{"compound": "cubic SiGe", "space_group": "F-43m, no. 216", "system": "knocked-on germanium atom, struck atom bonded to 4 Si, 18.8 eV transferred, single event, 144 atoms per cell, 0 K, initial momentum along [0.17 -1 0.01], 48° off the direction to a bonded atom, Si lying 4.3 Å downrange at a lateral offset of 1.6 Å", "method": "r²SCAN molecular dynamics", "kinetic energy of the struck atom (at 6.12 fs) [eV]": 17.69, "kinetic energy of the struck atom (at 7.76 fs) [eV]": 17.09, "kinetic energy of the struck atom (at 12.87 fs) [eV]": 14.91, "kinetic energy of the struck atom (at 18.37 fs) [eV]": 12.90, "kinetic energy of the struck atom (at 26.3 fs) [eV]": 11.11, "kinetic energy of the struck atom (at 39.11 fs) [eV]": 9.67}
{"compound": "gas-phase reaction InH2(hmds) → InH2 + hmds", "system": "hmds: bis(trimethylsilyl)amido", "method": "a collision-limit estimate on PBE0-D3(BJ)", "remark": "not checked against measurements", "log10 of an upper bound on the high-pressure rate constant in s⁻¹ (200 °C)": -17.1, "log10 of an upper bound on the high-pressure rate constant in s⁻¹ (300 °C)": -10.8, "log10 of an upper bound on the high-pressure rate constant in s⁻¹ (400 °C)": -6.3}
{"compound": "amorphous SiO2 with 4.1 OH per nm²", "system": "TiCl4 adsorbed on a full inhibitor layer of bis(dimethylamino)dimethylsilane (bound by SiMe2(NMe2)2 + H* → SiC4H12N* + C2H7N; 2.1 per nm²), 1.45 nm² cell, gas at 10 Pa", "method": "transition-state theory on HSE06-D3(BJ)//r²SCAN+rVV10", "remark": "not checked against measurements; one patch of a glass that a learned potential made; the slab has a lower form; with estimated vibrations", "log10 of the equilibrium fractional coverage by the intact molecule, ignoring reactions (250 °C)": -7.2}
{"compound": "inward transport of hydrogen atoms at the (110)-oriented molybdenum surface", "system": "8 H adatoms per cell (14.3 per nm²), the least tightly bound one going from its lowest-energy adsorbed state to its lowest-energy absorbed state up to 2.15 Å deep, the rest staying on the surface", "method": "rev-vdW-DF2", "remark": "not checked against measurements; rough, as the saddle is mainly a motion of other atoms; the saddle leads to a state with another adatom moved", "zero-point correction to the barrier [eV]": 0, "rate prefactor (300 °C) [s⁻¹]": 9.4e+12}
{"compound": "H-terminated Si(001)-(2×1)", "system": "reaction H* + H* → H2(g) (recombinative desorption) at neighbouring atoms of two dimers in one row (Si-H and Si-H), 2.36 nm² simulation cell", "method": "rev-vdW-DF2//r²SCAN+rVV10", "remark": "not checked against measurements", "reaction energy (to the separated products) [eV]": 2.24, "reaction energy (to the adsorbed products, before desorption) [eV]": 2.16, "desorption energy of the gaseous product [eV]": 0.08}
{"compound": "one Ne atom on suspended graphene with a hexagonal hexavacancy whose 6 edge carbons are substituted with O", "method": "rev-vdW-DF2 on r²SCAN+rVV10 geometries", "remark": "r2SCAN+rVV10 missed its lab check on the few such cases measured; partly strain, at r2SCAN+rVV10's lattice constant", "energy relative to the free gas (at the transition state for passing through) [eV]": 0.031, "barrier to pass through the sheet from its physisorption well [eV]": 0.078}
{"compound": "Al0.75Sc0.25N (wurtzite), Ga content 8.33% of cation sites", "system": "(0001) film with εxx = εyy = +1% in the film plane, one Al32Sc12Ga4N48 SQS supercell, all dipoles reversed together via the layered hexagonal structure", "method": "GGA-PBEsol", "remark": "the same calculation in r2SCAN+rVV10 missed its lab check; real films switch at far lower fields", "intrinsic coercive field from the path's steepest slope (forward) [MV/cm]": 20.7, "intrinsic coercive field from the path's steepest slope (backward) [MV/cm]": 20.1}
{"compound": "clean InP(001)-2×4 with mixed dimers", "system": "reaction Si2H6(g) → SiH3* + SiH3* (dissociative adsorption; SiH3 goes to the P atom and SiH3 to the In atom) at the two atoms of one dimer (bare In and bare P), 2.77 nm² cell", "method": "rev-vdW-DF2//r²SCAN+rVV10", "remark": "r2SCAN+rVV10 missed its lab check on barriers", "activation barrier (from the adsorbed state) [eV]": 0.96, "transition-state energy (relative to the separated reactants) [eV]": 0.69, "reverse barrier [eV]": 0.68, "overall barrier (largest rise from any state to a later one) [eV]": 0.96}